ScNb2VB4 (P1), P1 order with 50% unlike pairs / vdW-DF-cx (remark: doubtful: it includes the strain energy of another functional's geometry) / energy relative to the Amm2 ordering -17.77 meV atom⁻¹
PbSi$_{3}$C$_{4}$ (#38), Imm2 configuration / r²SCAN (remark: doubtful: it includes the strain energy of another functional's geometry) / energy relative to the Amm2 ordering -0.003 meV atom⁻¹
ordered In$_{0.5}$Ga$_{0.5}$P$_{0.75}$Sb$_{0.25}$ (#38), Pm configuration / PET-OMat-S+D3(BJ) (machine-learned potential) / energy relative to the Amm2 ordering 4.972 meV atom⁻¹
Nb$_{2}$CN (#65), P4/mmm configuration / WC (remark: doubtful: it includes the strain energy of another functional's geometry) / energy relative to the Amm2 ordering 4.084 meV atom⁻¹
BaSrZr2O6 (P4/mmm) / PET-OMat-S (machine-learned potential) / energy relative to the Amm2 ordering 2.073 meV atom⁻¹
ordered Sc$_{0.5}$In$_{0.5}$N (#65) / HSE06 (remark: doubtful: it includes the strain energy of another functional's geometry) / energy relative to the Amm2 ordering 4.308 meV atom⁻¹
HfZr3O8 (C2/c) / rSCAN (remark: doubtful: it includes the strain energy of another functional's geometry) / energy relative to the Amm2 ordering -0.190 meV atom⁻¹
In$_{4}$Al$_{2}$B$_{2}$Sb$_{3}$As$_{5}$ (#1) / LDA / energy relative to the Amm2 ordering 21.76 meV atom⁻¹
Ga4NPAs2 (P-42m), Imm2 order with 100% unlike pairs / GFN1-xTB (tight binding) / energy relative to the Amm2 ordering -9.695 meV atom⁻¹
Hf3ZrO8 (P-42m) / B3LYP (remark: doubtful: it includes the strain energy of another functional's geometry) / energy relative to the Amm2 ordering -0.149 meV atom⁻¹